Calculated properties

the gas-phase abstraction TaH3Cp2 + H → TaH2Cp2 + H2 by ωB97X-D3(BJ) → Hirshfeld charge q(Ta) in the first product 0.26 e, bond length d_H-H (new bond in product 2) 0.76 Å, Mayer bond order (MBO) of the H–H bond formed in the second product 1.00
gas-phase abstraction Ta((CH3)3CN)(N(CH3)2)3 + H → Ta(CH3C(CH2)(CH3)N)(N(CH3)2)3 + H2 by ωB97X-D3(BJ) → Hirshfeld charge q(Ta) in the first product 0.67 e, bond length d_H-H (new bond in product 2) 0.76 Å, Mayer bond order (MBO) of the H–H bond formed in the second product 1.00
the gas-phase abstraction TaBr5 + SiCl3 → TaBr4 + SiBrCl3 by ωB97X-D3(BJ) → Hirshfeld charge q(Ta) in the first product 0.42 e, distance between the newly bonded Si and Br atoms in the second product 2.18 Å, MBO of the newly formed Si–Br bond in product 2 1.25, q(Si) (Hirshfeld, second product) 0.32 e